Computed values

clean Rh(111), reaction C4H9S* → C4H9* + S* at a full inhibitor layer of butanethiol (bound by BuSH → C4H9S* + ½ H2; 7.0 per nm²), 0.99 nm² supercell; r²SCAN+rVV10 (remark: this method missed its lab check on layers' densities and losses; r2SCAN+rVV10's magnetism here may be an artefact; the products may lie far above their lowest places); reaction energy (to the adsorbed products) 1.32 eV
clean W(110), HfCl4 adsorbed on a full inhibitor layer of CF3C2H4SH (bound by CF3C2H4SH → C3H4SF3* + ½ H2; 6.1 per nm²), less one molecule per cell,, 1.48 nm² supercell; optB88-vdW//r²SCAN+rVV10 (remark: not checked against measurements; the reference layer relaxed to a lower form); molecular adsorption energy (negative if bound) -0.51 eV
Ru(0001) + (2×2)-O_hcp at θ = 1/4, reaction Hf(OtBu)4 → Hf(OtBu)3* + OtBu* (Hf(OtBu)4 = tetrakis(tert-butoxo)hafnium), lateral cell area 1.76 nm², under 10 Pa of gas; transition-state theory on rev-vdW-DF2//r²SCAN+rVV10 (remark: this method missed its lab check on sticking probabilities; includes a rearrangement of the surface; the product can fall back, so it assumes a further step that takes 1 s; the saddle covers only part of the step; the saddle may be that of another motion); log10 of the net rate per site in s⁻¹, ignoring competing reactions (150 °C) 4.1; log10 of the net rate per site in s⁻¹, ignoring competing reactions (250 °C) 3.7; log10 of the net rate per site in s⁻¹, ignoring competing reactions (350 °C) 0.4; log10 of the net rate per site in s⁻¹, ignoring competing reactions (450 °C) -2.1
clean Cu(100), tetrakis(dimethylamido)hafnium adsorbed on a full inhibitor layer of butanethiol (bound by BuSH → C4H9S* + ½ H2; 5.9 per nm²), less one molecule per cell,, lateral cell area 1.01 nm², under 10 Pa of gas; transition-state theory on r²SCAN+rVV10 (remark: not checked against measurements; the reference layer relaxed to a lower form; with estimated vibrations); log10 of the equilibrium fractional coverage by the intact molecule, ignoring reactions (250 °C) -9.6
amorphous HfO2 with 6.7 OH per nm², reaction [C6H4N3]* + Hf(NMe2)4 → NMe2* + [C6H4N3]Hf(NMe2)3* (Hf(NMe2)4 = tetrakis(dimethylamido)hafnium) at a full inhibitor layer of benzotriazole (bound by benzotriazole + OH* → C6H4N3* + H2O; 4.2 per nm²), less one molecule per cell,, 1.19 nm² cell; ωB97M-V//r²SCAN+rVV10 (remark: not checked against measurements; in the adsorbed product the ligand only bridges to the surface; one patch of a glass that a learned potential made); reaction energy (from the separated reactants to the adsorbed products) -1.34 eV
clean Co(0001), reaction [C3H9O3Si]* + HfCl4 → Cl* + [C3H9O3Si]HfCl3* at a full inhibitor layer of trimethoxy(propyl)silane (bound by Si(nPr)(OMe)3 → SiC6H15O3* + ½ H2; 1.4 per nm²), less one molecule per cell,, lateral cell area 1.47 nm², under 10 Pa of gas; transition-state theory on rev-vdW-DF2//r²SCAN+rVV10 (remark: not checked against measurements; a higher saddle may lie on the way; from a constrained structure, not a true saddle; with estimated vibrations); log10 of the net rate per site in s⁻¹, ignoring competing reactions (150 °C) 4.1; log10 of the net rate per site in s⁻¹, ignoring competing reactions (250 °C) 3.9; log10 of the net rate per site in s⁻¹, ignoring competing reactions (350 °C) 3.6
clean Pt(111), reaction [C2H3O2]* + Ru(tmm)(CO)3 → [C2H3O2]Ru(tmm)(CO)2* + CO (Ru(tmm)(CO)3 = tricarbonyl(trimethylenemethane)ruthenium) at a full inhibitor layer of acetic acid (bound by AcOH → C2H3O2* + ½ H2; 7.2 per nm²), 1.67 nm² supercell; optB88-vdW//r²SCAN+rVV10 (remark: not checked against measurements); reaction energy (from the separated reactants to the adsorbed products) 0.93 eV; reaction energy (from the separated reactants to the separated products) 0.95 eV
uncovered cubic TaN(100) in a distorted form, tetrakis(dimethylamido)hafnium adsorbed on a full inhibitor layer of aniline (bound by aniline → C6H6N* + ½ H2; 3.9 per nm²), 1.54 nm² supercell; transition-state theory on rev-vdW-DF2//r²SCAN+rVV10 (remark: not checked against measurements; its electronic state is in doubt; the ideal slab's distortion is peculiar to this cell; with estimated vibrations); log10 of the rate constant of molecular desorption in s⁻¹ (150 °C) 12.6